According to DFT-r2SCAN, Pm2GaSbO7 [Imma, no. 74] has a mean atomic volume of 12.7 Å³ per atom. At the r²SCAN+rVV10 level, PdPtSe4 [C2/m, no. 12] shows a C44 of 29.5 GPa, a C55 of 26.8 GPa, a C66 of 49.7 GPa, a C15 of -17.0 GPa, a C25 of -18.1 GPa and a C35 of -32.4 GPa. According to DFT-r2SCAN, CaIr2P [I41/amd, no. 141] (remark: metallic, and in good metals electrons carry most of the heat) has a Pugh ratio (K/G) of 2.16, a compressional wave velocity of 5.08 km s⁻¹, a transverse speed of sound of 2.72 km s⁻¹, a Debye sound velocity vD of 3.04 km s⁻¹, a Debye temperature TD of 349 K and a κ_min of 0.87 W/m-K. At the DFT-r2SCAN level, MgZr9In2 [P4/mmm, no. 123] shows a distance between the nearest zirconium and indium atoms of 3.15 angstrom, a nearest-neighbour Zr–Zr distance of 3.15 angstrom and a distance between the nearest magnesium and zirconium atoms of 3.16 angstrom. According to r²SCAN+U+rVV10, BeInVF6 [P1, no. 1] has a total magnetic moment per atom of 0.22 μ_B/atom. At the DFT-r2SCAN level, TiV14Mo [Cmmm, no. 65] shows a mean atomic volume of 13.8 Å³ per atom. At the DFT-r2SCAN level, PdAs [P63/mmc, no. 194] shows a ρλ along the worst axis of 10.5 ×10⁻¹⁶ Ω m². According to r²SCAN+rVV10, Cs2PaI2Cl4 [I4/mmm] has a formation enthalpy of -2.11 eV per atom. According to DFT-r2SCAN, LaMgPd2Ga2 [P-3m1, no. 164] has a distance between the nearest palladium and gallium atoms of 2.58 angstrom, a distance between the nearest magnesium and palladium atoms of 2.73 angstrom and a distance between the nearest lanthanum and gallium atoms of 3.22 angstrom. According to r²SCAN+rVV10, La5GeS5 [C2/m, no. 12] has a reflectance (λ = 450 nm) of 21 %, a reflectance (λ = 550 nm) of 19 %, a reflectance (λ = 633 nm) of 20 % and a reflectance (λ = 650 nm) of 21 %. According to r²SCAN+U, Sr2ZnNi2(PO4)4 [P1, no. 1] has a saturation magnetisation μ_0M_s of 0.077 T. At the r²SCAN+rVV10 level, C18H24CuN2O12 [P-1, no. 2] shows a formation enthalpy of -0.53 eV per atom. According to r²SCAN+rVV10, RbMg4Bi2Sb [P4/mmm, no. 123] has a distance between the nearest magnesium and bismuth atoms of 2.88 angstrom, a distance between the nearest magnesium and antimony atoms of 2.99 angstrom and a distance between the nearest rubidium and bismuth atoms of 3.98 angstrom. At the r²SCAN+rVV10 level, Cs3TlMg2I8 [P-3m1] shows an average Bader volume of Cs of 45.0 Å^3, an average Bader volume of Tl of 30.8 Å^3, an average Bader volume of Mg of 7.0 Å^3 and an average Bader volume of I of 61.2 Å^3. At the DFT-r2SCAN level, SrAsH [P21/m] shows an E_above_hull of 0.0 meV/atom, a cohesive energy of the solid of 3.21 eV per atom and a crystal density of 4.04 g cm⁻³. At the r²SCAN+U level, K4MgPu3O12 [Im-3m] shows a principal EFG component Vzz at the K site of -0.185 ×10²¹ V/m², a quadrupole asymmetry parameter for potassium of 0.50, a modulus of the potassium nuclear quadrupole coupling e²Qq/h of 0.269 MHz, a position of the highest-frequency peak in the potassium NQR spectrum of 0.140 MHz and a principal EFG component Vzz at the Mg site of 0.00 ×10²¹ V/m². At the DFT-r2SCAN level, Ta5Nb4V [P4/mmm, no. 123] shows a G-modulus of 49.9 GPa, a Young's modulus of 137 GPa, a Poisson's ratio (μ) of 0.37, a crystal density of 12.5 g cm⁻³, a bulk modulus B of 180 GPa and an A^U of 0.10. At the DFT-r2SCAN level, CuZnSe2 [Cm, no. 8] shows a CIELAB lightness of 35, a CIELAB a* (+ red, − green) of 28, a b* (CIELAB color) of -3 and a chroma in the CIE L*a*b* colour space of 29. At the DFT-r2SCAN level, NbVCrFe [F-43m, no. 216] shows an unscreened intraband plasma energy of 4.91 eV, a lowest volume plasmon energy Ep of 10.15 eV, a solar absorptance αs (opaque) of 39 %, a T_lum (film thickness 10 nm) of 18 % and a mean imaginary dielectric constant ε₂ due to interband transitions at wavelengths of 800 to 2500 nm of 44. At the DFT-r2SCAN level, CaZn2F6 [P-31m, no. 162] shows an electron effective mass of 0.55 mₑ. At the DFT-r2SCAN level, K2NpSnO6 [Fm-3m, no. 225] shows an electron DOS mass mde of 2.2 mₑ, a Nc at 300 K of 8.4e+19 cm^-3, a ΔE to next CB (same spin) of 0.18 eV, a density of states effective mass of holes of 40 mₑ, an effective valence band density of states (300 K) of 6.3e+21 cm^-3 and a splitting between the top valence band and the next same-spin band of 0.36 eV. According to r²SCAN+rVV10, BaAu2BiAs [P21/m, no. 11] has a CIELAB lightness of 74, a CIELAB a* (+ red, − green) of 2, a b* (CIELAB color) of -1 and a chroma in the CIE L*a*b* colour space of 2. According to r²SCAN+rVV10, AcBrCl2 [Pm] has a hole effective mass along b of 2.4 mₑ, a hole eff. mass (13° from bc-plane normal) of 3.0 mₑ and a valence-band hole effective mass at an angle of 13° to c of 10 mₑ. According to DFT-r2SCAN, RbTl2F8 [C2/m] has an effective valence band density of states (300 K) of 2.4e+20 cm^-3, a splitting between the top valence band and the next same-spin band of 0.04 eV and a magnitude of the VBM offset between spin channels of 0.04 eV.